Simulation summary

Task: estimate the r2SCAN with HSE06 band edges result for the manganese interstitial in zinc-blende aluminium phosphide (No. 216) (remark: a lower state may be missing).
Answer: zero phonon line (hole capture at charge +1) 1.40 eV, relaxation energy (hole capture at charge +1) 0.22 eV, mean phonon energy (hole capture at charge +1) 44 meV, lower bound on the Huang Rhys factor (hole capture at charge +1) 5.0, classical barrier to nonradiative capture (hole capture at charge +1) 1.56 eV and emission width at 300 K (hole capture at charge +1) 0.28 eV